Computed values

α-cristobalite SiO2(101) with 4.9 single silanols per nm², reaction O-[C3H9Si]* + HfCl4 → O-HfCl3* + [C3H9Si]Cl at a full inhibitor layer of (dimethylamino)trimethylsilane (bound by SiMe3(NMe2) + H* → SiC3H9* + C2H7N; 2.5 per nm²), less one molecule per cell,, 1.63 nm² cell by rev-vdW-DF2//r²SCAN+rVV10 (remark: not checked against measurements) => transition-state energy (relative to the separated reactants) 1.16 eV, activation barrier (from the adsorbed state) 2.07 eV, reaction energy (from the separated reactants to the adsorbed products) -0.60 eV, reaction energy (from the separated reactants to the separated products) -0.03 eV
bare Ru(0001), reaction [C8H17S]* + Hf(NMe2)4 → NMe2* + [C8H17S]Hf(NMe2)3 (Hf(NMe2)4 = tetrakis(dimethylamido)hafnium) at a full inhibitor layer of 1-octanethiol (bound by OctSH → C8H17S* + ½ H2; 5.7 per nm²), 1.57 nm² cell by optB88-vdW//r²SCAN+rVV10 (remark: not checked against measurements; an inhibitor lifts off the surface, over an unknown barrier; from a constrained structure, not a true saddle) => transition-state energy (relative to the separated reactants) 8.02 eV, activation barrier (from the adsorbed state) 8.72 eV